| formula | system | functional | remark | thermodynamic threshold energy at 0 K [eV] |
|---|---|---|---|---|
| the gas-phase ion-pair formation e⁻ + MoO2Cl2 → MoOCl2⁺ + O⁻ + e⁻ | - | ωB97M-V//ωB97X-D3(BJ) | not checked against measurements; unsure, as CCSD(T) disagrees | 13.62 |
| gas-phase dissociative electron attachment e⁻ + InMe2Ph → InMePh + CH3⁻ | - | r2SCAN-D4//ωB97X-D3(BJ) | not checked against measurements | 2.58 |
| gas-phase dissociative electron attachment e⁻ + InMe(OH)2 → In(OH)2⁻ + CH3 | - | PBE0-D3(BJ)//ωB97X-D3(BJ) | not checked against measurements | 0.26 |
| the gas-phase dissociative ionization e⁻ + Pd(O2CH)2 → Pd(O2CH) + O2CH⁺ (rearranged) + 2 e⁻ | - | r2SCAN-D4//ωB97X-D3(BJ) | not checked against measurements | 11.27 |
| gas-phase DEA reaction Ge2H6 + e⁻ → GeH2(GeH3) + H⁻ | - | PBE0-D3(BJ)//ωB97X-D3(BJ) | not checked against measurements | 2.77 |
| Ge⁺ + O⁻ ion-pair channel in gas-phase electron–GeO collisions | - | PBE0-D3(BJ)//ωB97X-D3(BJ) | not checked against measurements | 12.92 |
| gas-phase dipolar dissociation e⁻ + SiF(NH3) → SiF⁻ + NH3⁺ + e⁻ | - | ωB97M-V//ωB97X-D3(BJ) | not checked against measurements | 10.11 |
| gas-phase dissociative electron attachment e⁻ + Se(SiMe3)F → Se(SiMe3) + F⁻ | - | CCSD(T)//ωB97X-D3(BJ) | not checked against measurements | -0.02 |
| gas-phase ion-pair formation e⁻ + iBu → CH3CH(CH)CH3⁺ (rearranged) + H⁻ + e⁻ | parent molecule: isobutyl radical | B2GP-PLYP-D3(BJ)//ωB97X-D3(BJ) | not checked against measurements | 9.65 |
| gas-phase dissociative ionization e⁻ + Ge(CH2SiMe3)Cl3 → GeCl3 + CH2SiMe3⁺ (rearranged) + 2 e⁻ | - | PBE0-D3(BJ)//ωB97X-D3(BJ) | not checked against measurements | 9.72 |
| gas-phase dipolar dissociation e⁻ + HfF3(NH3) → HfF3⁻ + NH3⁺ + e⁻ | - | B2GP-PLYP-D3(BJ)//ωB97X-D3(BJ) | not checked against measurements | 9.74 |
| gas-phase dissociative electron attachment e⁻ + TaMeCl4 → TaMeCl3 + Cl⁻ | - | ωB97M-V//ωB97X-D3(BJ) | not checked against measurements | 0.18 |
| CH2⁺ + S + 2e⁻ channel in electron ionization of gaseous H2CS | - | PBE0-D3(BJ)//ωB97X-D3(BJ) | not checked against measurements | 15.95 |
| gas-phase dissociative electron attachment e⁻ + Ir(acac)(C2H4) → Ir(acac)⁻ + C2H4 | acac: acetylacetonato | r2SCAN-D4//ωB97X-D3(BJ) | not checked against measurements; a ground state's spin is unsure | 1.87 |
| gas-phase ion-pair formation e⁻ + MeNH2 → CH2NH2⁺ + H⁻ + e⁻ | parent molecule: methylamine | CCSD(T)//ωB97X-D3(BJ) | not checked against measurements | 9.44 |
| gas-phase dissociative electron attachment e⁻ + SeH(NHMe) → SeH + NHMe⁻ | - | PBE0-D3(BJ)//ωB97X-D3(BJ) | not checked against measurements | 1.87 |